Simulation summary

LAK + Landauer transport run on the fcc Al(111) / 4 atomic planes of rock-salt TiN(001) / fcc Al(111) junction, listed from the bottom up, matched at 12:10:12 surface cells, strained by up to 3.7%, close-packed rows parallel, the two leads aligned (remark: the same calculation in r2SCAN missed its lab check on sharp joins of pure metals; an idealized interface) finished: specific resistance = 1.79 fΩ m², mean electron reflection probability = 70.5 %, specific Landauer conductance (per unit area) = 0.3934 ×10¹⁵ S/m²
r2SCAN + Landauer transport run on CsCl-type RuAl(110) with 12.7 Cl/nm² at its interface with another CsCl-type RuAl(110), layers listed bottom to top, close-packed directions aligned (remark: this method missed its lab check on sharp joins of pure metals; an idealized interface; tunneling, so only an order of magnitude; it has moments that may be an artifact) finished: specific resistance = 151 fΩ m², mean electron reflection probability = 99.5 %, specific Landauer conductance (per unit area) = 0.006609 ×10¹⁵ S/m²
LAK + Landauer transport run on the bcc Ta(110) / fcc Cu(111) junction, the lowest in energy of 3 small samples, listed from the bottom up, matched at 10:14 surface cells, strained by up to 1.6%, each crystal's close-packed rows turned from the last one's by 9°, with about 50% of the atoms exchanged at random between the two interfacial planes (remark: the same calculation in r2SCAN missed its lab check on sharp joins of pure metals; the mixing is imposed, and needn't be stable) finished: specific resistance = 1.18 fΩ m², 1 − T̄ for electrons incident from the lower Ta (T̄ = mean transmission probability) = 68.4 %, ⟨R⟩ for electrons impinging from the top Cu lead = 53.7 %, specific Landauer conductance (per unit area) = 0.5170 ×10¹⁵ S/m²
PBEsol + Landauer transport run on CsCl-type NiAl bicrystal misoriented by 35.4° with Al-for-Ni substitution at its asymmetric Σ27 (1 -4 1)/(-11 -4 5) boundary, minimum-energy configuration among those tested, 1.92 antisite atoms/nm² (remark: the same calculation in r2SCAN missed its lab check on pure metals' clean boundaries) finished: specific resistance = 0.651 fΩ m², mean probability of electron backscattering into the (1 -4 1) grain for incidence from that grain = 39.1 %, mean probability of electron backscattering into the (-11 -4 5) grain for incidence from that grain = 40.6 %, specific Landauer conductance (per unit area) = 0.6128 ×10¹⁵ S/m²
r2SCAN + Landauer transport run on fcc Rh/fcc Ir (111) interface, the lowest in energy of 3 small samples, listed from the bottom up, strained by up to 0.6%, close-packed rows parallel, with about 50% of the atoms exchanged at random between the two interfacial planes (remark: this method missed its lab check on sharp joins of pure metals; the mixing is imposed, and needn't be stable; it has moments that may be an artifact) finished: specific resistance = 0.0760 fΩ m², 1 − T̄ for electrons incident from the lower Rh (T̄ = mean transmission probability) = 19.4 %, ⟨R⟩ for electrons impinging from the top Ir lead = 7.55 %, specific Landauer conductance (per unit area) = 1.770 ×10¹⁵ S/m²
r2SCAN + Landauer transport run on the C11b MoSi2(110) / 3 atomic planes of N-terminated rock-salt TiN(111) / C11b MoSi2(110) junction, listed from the bottom up, matched at 3:7:3 surface cells, strained by up to 0.8%, each crystal's close-packed rows turned from the last one's by 19° then 19° (remark: this method missed its lab check on sharp joins of pure metals; an idealized interface; sensitive to the cell, as the crystal has few channels) finished: specific resistance = 19.6 fΩ m², mean electron reflection probability = 69.1 %, specific Landauer conductance (per unit area) = 0.03529 ×10¹⁵ S/m²
PBEsol + Landauer transport run on Σ21 (111) twist grain boundary in fluorite CoSi2 (remark: the same calculation in r2SCAN missed its lab check on pure metals' clean boundaries) finished: specific resistance = 1.77 fΩ m², mean electron reflection probability = 59.6 %, specific Landauer conductance (per unit area) = 0.3371 ×10¹⁵ S/m²
r2SCAN + Landauer transport run on fcc Ir(111)/bcc Nb(110)/fcc Ir(111) sandwich with 4 atomic layers of Nb, films in order from the bottom, supercell of 6/5/6 surface cells, strained ≤ 0.8% to match, close-packed rows of each film at 19° then 19° to those of the film below, no misorientation between the two leads (remark: this method missed its lab check on sharp joins of pure metals; an idealized interface) finished: specific resistance = 1.48 fΩ m², mean electron reflection probability = 73.7 %, specific Landauer conductance (per unit area) = 0.4990 ×10¹⁵ S/m²
r2SCAN + Landauer transport run on Σ21 (541)[-111] symmetric tilt grain boundary in fcc Rh (remark: this method missed its lab check; a lower structure may exist) finished: specific resistance = 0.307 fΩ m², mean electron reflection probability = 41.6 %, specific Landauer conductance (per unit area) = 1.354 ×10¹⁵ S/m²
r2SCAN + Landauer transport run on hcp Ru(0001) / B20 PtAl(001) junction, bottom layer named first, 15:4 surface-cell coincidence, residual strain ≤ 1%, close-packed rows at 7° to those of the preceding crystal (remark: this method missed its lab check on sharp joins of pure metals; an idealized interface) finished: specific resistance = 8.02 fΩ m², 1 − T̄ for electrons incident from the lower Ru (T̄ = mean transmission probability) = 94.5 %, average reflection probability of electrons arriving from the overlying PtAl = 54.5 %, specific Landauer conductance (per unit area) = 0.09289 ×10¹⁵ S/m²
r2SCAN + Landauer transport run on fcc Ir(111) / C54 TiSi2(001) junction, listed from the bottom up, matched at 3:1 surface cells, strained by up to 0.7%, close-packed rows parallel, with a the shortest axis and c the longest (remark: this method missed its lab check on sharp joins of pure metals; an idealized interface) finished: specific resistance = 1.47 fΩ m², 1 − T̄ for electrons incident from the lower Ir (T̄ = mean transmission probability) = 80.0 %, average reflection probability of electrons arriving from the overlying TiSi₂ = 31.7 %, specific Landauer conductance (per unit area) = 0.3794 ×10¹⁵ S/m²
r2SCAN + Landauer transport run on asymmetric 74° grain boundary (-2 -8 5)/(6 -2 9) in L10 TiAl (remark: this method missed its lab check on pure metals' clean boundaries; a lower structure may exist; a form of nearly equal energy has another resistance; without spin, though a magnetic state lies lower) finished: specific resistance = 1.35 fΩ m², mean probability of electron backscattering into the (-2 -8 5) grain for incidence from that grain = 54.0 %, mean probability of electron backscattering into the (6 -2 9) grain for incidence from that grain = 52.2 %, specific Landauer conductance (per unit area) = 0.3929 ×10¹⁵ S/m²
PBEsol + Landauer transport run on the asymmetric 54.0° grain boundary (-2 -11 8)/(-4 -1 2) (Σ63) in fcc Ir (remark: the same calculation in r2SCAN missed its lab check; a lower structure may exist) finished: specific resistance = 0.613 fΩ m², mean probability of electron backscattering into the (-2 -11 8) grain for incidence from that grain = 55.5 %, mean probability of electron backscattering into the (-4 -1 2) grain for incidence from that grain = 55.7 %, specific Landauer conductance (per unit area) = 0.9067 ×10¹⁵ S/m²
PBEsol with spin–orbit coupling + Landauer transport run on bcc Mo(110) / Ir2Si-terminated MnP-type IrSi(101) junction, bottom-to-top order, commensurate at 15:4 surface unit cells, ≤2.7% strain, close-packed directions aligned (remark: the same calculation in r2SCAN missed its lab check on sharp joins of pure metals; an idealized interface; may not be converged; a lower structure may exist) finished: specific resistance = 4.16 fΩ m², 1 − T̄ for electrons incident from the lower Mo (T̄ = mean transmission probability) = 87.4 %, average reflection probability of electrons arriving from the overlying IrSi = 37.0 %, specific Landauer conductance (per unit area) = 0.1493 ×10¹⁵ S/m²
LAK + Landauer transport run on Cu (fcc)/LiAl (B32) interface in the (111)/(110) orientation, bottom layer named first, 10:2 surface-cell coincidence, residual strain ≤ 1.2%, close-packed rows at 6° to those of the preceding crystal (remark: the same calculation in r2SCAN missed its lab check on sharp joins of pure metals; an idealized interface; sensitive to the cell, as the crystal has few channels) finished: specific resistance = 14.3 fΩ m², 1 − T̄ for electrons incident from the lower Cu (T̄ = mean transmission probability) = 95.0 %, average reflection probability of electrons arriving from the overlying LiAl = 63.4 %, specific Landauer conductance (per unit area) = 0.05555 ×10¹⁵ S/m²
r2SCAN + Landauer transport run on Σ5 (210)[001] symmetric tilt grain boundary in rock-salt TiC (remark: this method missed its lab check on pure metals' clean boundaries; may not be converged) finished: specific resistance = 12.4 fΩ m², mean electron reflection probability = 79.8 %, specific Landauer conductance (per unit area) = 0.06420 ×10¹⁵ S/m²